Calculated properties

HSE06 gives Mg2Al2Te2S3 in P-3m1 a computed smallest direct band-gap energy Eg,dir of 3.65 eV, a computed Eg^SOC of 2.69 eV and a computed smallest direct gap including spin–orbit coupling (SOC) of 3.56 eV.

r²SCAN+rVV10 predicts that TaS2BrCl in P-1 has a computed smallest direct band-gap energy Eg,dir of 1.68 eV and a computed Eg^SOC of 1.63 eV.

HSE06 predicts that Ba2RuOF6 in Cc has a computed smallest direct band-gap energy Eg,dir of 0.36 eV, a computed Eg^SOC of 0.68 eV and a computed smallest direct gap including spin–orbit coupling (SOC) of 0.68 eV.

HSE06 predicts that Fe2Cr3O12 in P-1, #2 has a computed smallest direct band-gap energy Eg,dir of 3.16 eV.

HSE06 predicts that RbAg2Br2Cl in P21/m, #11 has a computed smallest direct band-gap energy Eg,dir of 3.04 eV and a computed Eg^SOC of 2.94 eV.

HSE06 predicts that Cu2NiTeO6 in I212121 has a computed smallest direct band-gap energy Eg,dir of 3.06 eV and a computed Eg^SOC of 3.03 eV.

HSE06 predicts that Rb4GaBr5 in I4, #79 has a computed smallest direct band-gap energy Eg,dir of 4.40 eV and a computed Eg^SOC of 4.36 eV.

r2SCAN predicts that TlSr2NdCu2O7 in Pmm2, #25 (remark: 4f levels left out) has a computed smallest direct band-gap energy Eg,dir of 0.94 eV and a computed Eg^SOC of 0.41 eV.

HSE06 predicts that Na2SrZnSb2 in Pmc21 has a computed smallest direct band-gap energy Eg,dir of 0.63 eV, a computed Eg^SOC of 0.43 eV and a computed smallest direct gap including spin–orbit coupling (SOC) of 0.43 eV.

HSE06 predicts that TlTaSe3 in Pnma, #62 has a computed smallest direct band-gap energy Eg,dir of 0.65 eV, a computed Eg^SOC of 0.63 eV and a computed smallest direct gap including spin–orbit coupling (SOC) of 0.65 eV.

HSE06 predicts that GdScO3 in R-3 has a computed smallest direct band-gap energy Eg,dir of 6.16 eV.

r²SCAN+rVV10 gives C25H35NO4 in P1 a computed smallest direct band-gap energy Eg,dir of 3.69 eV.